First-principles data

When the reaction RuOF* → RuO* + F* on Ru(0001) precovered with 5.9 N per nm² (1.02 nm² cell) is calculated with rev-vdW-DF2 (remark: this method puts whole depositions too far uphill), the reaction energy (each species adsorbed separately) is -0.21 eV.

When the reaction Ru(EtCp)2 → C14H17Ru* + H* (by C-H scission; Ru(EtCp)2 = bis(ethylcyclopentadienyl)ruthenium) at a full inhibitor layer of butanal (bound by butanal → C4H7O* + ½ H2; 5.9 per nm²) on clean (110) facet of Mo (1.54 nm² of surface per supercell) is calculated with rev-vdW-DF2//r2SCAN+rVV10 (remark: not checked against measurements; the inhibitors move aside, over an unknown barrier), the reaction energy (from the separated reactants to the adsorbed products) is 2.11 eV.